PBEsol + transition-state theory with r2SCAN vibrations gives Pd₂Si (space group P6̄2m, no. 189) (stoichiometric composition) (remark: the same calculation in r2SCAN missed its lab check on diffusion in compounds; the crystal distorts easily, so it may depend on the cell; a lower path may exist) an activation energy for net-transport (non-tracer) diffusion of Pd along the c axis at 300 °C of 2.01 eV.